Task: estimate the PET-OMat-S (machine-learned potential) result for orthorhombic Zr2HgAl (space group Cmmm).
Answer: shear modulus (Hill average) 38.00 GPa, Young's modulus (Hill average) 101.3 GPa, energy relative to the P4/mmm structure 36.12 meV/atom, Poisson's ratio (Hill average) 0.334, longitudinal speed of sound in a polycrystal 4.283 km/s and transverse speed of sound in a polycrystal 2.140 km/s

Q: What does DFT-PBEsol give for cubic NiZnC6N6 (space group Fm-3m)?
A: The mean electron mass is 3.20 electron masses.

Task: estimate the PET-OMat-S (machine-learned potential) result for orthorhombic NiRu2Cu5 (space group Pmmm).
Answer: volume 12.3 Å³ per atom

Task: estimate the HSEsol result for monoclinic Li2MgY3S6 (space group C2/m) (+1.5% shear, axes [001] and [010]).
Answer: computed band gap 0.00 eV

Task: estimate the DFT-PBEsol result for monoclinic Th2NAsO (space group P2/m).
Answer: volume 19.4 Å³ per atom

Task: estimate the DFT-HSE06 result for trigonal PdAg2Cu3Sn6 (space group P3m1) (+2% axial strain in the [0001] direction).
Answer: density of states within about 0.4 eV of the Fermi level 0.303 states/eV per atom

Q: What does MACE-MPA-0 (machine-learned potential) give for orthorhombic Ga6N3P2As (space group Pmm2) (remark: without LO-TO splitting)?
A: The top optical phonon is 416 cm⁻¹.

Task: estimate the DFT-PBEsol result for orthorhombic Hf3Ta3Si4 (space group Amm2).
Answer: energy of formation -0.80 eV per atom

Q: What does AM05 give for cubic ScPd2Li (space group Fm-3m)?
A: The volume is 15.4 Å³ per atom.

Q: What does DFT-HSE06 give for monoclinic BaCrMoO6 (space group Cm) (fixed CaCrMoO6 cell)?
A: The largest spin moment on one atom is 1.838 μB.

Task: estimate the DFT-PBEsol result for orthorhombic W4ReMo3Sn4 (space group Amm2) (-1.5% (100) biaxial strain).
Answer: volume 17.9 Å³ per atom

Task: estimate the RPA@r²SCAN result for hexagonal MgSnB4 (space group P6/mmm).
Answer: energy of formation 0.23 eV per atom

Q: What does PET-OMat-S (machine-learned potential) give for hexagonal TaMnC (space group P-62m)?
A: The elastic constant C44 is 206.3 GPa, the Poisson's ratio (Hill average) is 0.252, the longitudinal speed of sound in a polycrystal is 6.617 km/s, the transverse speed of sound in a polycrystal is 3.809 km/s and the elastic Debye temperature is 574.7 K.

Q: What does rev-vdW-DF2 give for orthorhombic TaNb3S8 (space group Imm2) (at p = 3 GPa)?
A: The density of states within about 0.4 eV of the Fermi level is 0.685 states/eV per atom.

Q: What does PET-OMat-S (machine-learned potential) give for trigonal Pb2CdBeS4 (space group P3m1)?
A: The lowest optical phonon at the zone centre (negative if imaginary) is -39.82 cm⁻¹.

Q: What does DFT-PBEsol give for tetragonal SrGeTe2 (space group P4/mmm) (fixed CaGeTe2 cell)?
A: The mean electron mass is 0.09 electron masses.